Calculated properties

## (001) Rh₄Ir₅ surface [Immm], 22.8 Å thin film
r²SCAN+D3(BJ)-ATM+SOC results
work function: 5.46 eV